Simulation summary

| Crystal | Symmetry | System | Method | Surface energy per unit area [J/m^2] |
|---|---|---|---|---|
| ZnAlPSe | R3m | (01-18) surface | DFT (r2SCAN) | 0.73 |